First-principles data

| Crystal | Space group | System | Functional | Remark | Result | expt. |
|---|---|---|---|---|---|---|
| BaSiGe | No. 198 | - | LDA | doubtful: it includes the strain energy of another functional's geometry | formation energy -0.49 eV per atom | - |
| RuRhAlSi | No. 216 | (110) facet, 8.3 Å thick film | r2SCAN+D3(BJ) | - | density of states within about 0.2 eV of the Fermi level 0.385 states/eV per atom | - |
| K<sub>2</sub>TaNbO<sub>6</sub> | No. 8 | Zr<sub>Nb</sub> center, on 1 of 4 sublattice sites | N12 | doubtful: the moment doesn't fit the electron count, so bands are partly filled on this k-mesh | theoretical widest gap near the Fermi level 2.269 eV; theoretical gap between filled and empty levels 0.000 eV | undoped KTa0.5Nb0.5O3 (alloy): band gap = 3.6 eV |
| Al4Zr2C5 | R-3m | Pt substituting for Al (site 2 of 2), 25% Pt | r2SCAN | - | lattice constant a 3.349 Å; lattice constant c 41.41 Å; mean distance from the doped site to its 4 nearest neighbours 2.090 Å; change in volume per atom 1.338 % | - |
| PuRh2 | Fd-3m | Pd substituting for Rh, 1 in 16 | HSE06 | doubtful: the cells may be in different spin or electronic states, so their differences needn't come from the stated change | density of states within about 0.4 eV of the Fermi level 0.461 states/eV per atom; spin polarisation near the Fermi level 23.94 %; net spin moment of the cell 40.07 μB; largest spin moment on one atom 4.879 μB | - |
| Th2NBiO | I-4m2 | (100) surface, 6.1 Å film | r2SCAN | - | work function 2.62 eV | - |
| MgPd<sub>5</sub>Ga | No. 123 | Mg<sub>Pd</sub><sup>0</sup> center (12-fold site), relative to the pure elements, supercell of 28 atoms | HSE06 | doubtful: it includes the strain energy of another functional's geometry | formation energy -1.31 eV | - |
| Li<sub>2</sub>AgAsSeS<sub>3</sub> | No. 8 | - | HSE06 | - | formation energy -0.65 eV per atom | - |
| HfTe<sub>2</sub> | No. 186 | Ta<sub>Hf</sub> center, on 1 of 8 sublattice sites | mBEEF | doubtful: it includes the strain energy of another functional's geometry | substitution energy 1.97 eV | - |
| Sc<sub>4</sub>V<sub>3</sub>FeO<sub>12</sub> | No. 2 | - | HSE06 | - | largest spin moment on one atom 4.149 μB | - |
| LaIr<sub>2</sub>Al<sub>3</sub> | No. 191 | - | WC | - | density of states within about 0.4 eV of the Fermi level 0.592 states/eV per atom | - |
| Pb<sub>6</sub>S<sub>5</sub>Se | No. 164 | N<sub>S</sub> center (site 2 of 3), on 1 of 15 sublattice sites | HSE06 | - | theoretical widest gap near the Fermi level 0.620 eV | - |
| Rh2Ge | - | (100) film, about 11 Å thick, with Au for the outermost Rh | HSE06 | - | work function 4.45 eV | - |
| Y<sub>2</sub>Ni<sub>2</sub>Sn | No. 127 | (100) facet, 3.6 Å thick film | WC | - | theoretical band gap 0.00 eV | - |
| W<sub>2</sub>S<sub>2</sub>SeTe | No. 156 | Sb<sub>Te</sub> center (site 1 of 2), on 1 of 8 sublattice sites | vdW-DF2 | doubtful: it includes the strain energy of another functional's geometry | substitution energy 0.82 eV | - |
| Hf<sub>4</sub>Pt<sub>2</sub>NiPdGe<sub>4</sub> | No. 8 | - | BLYP | doubtful | electron effective mass 1.11 electron masses | - |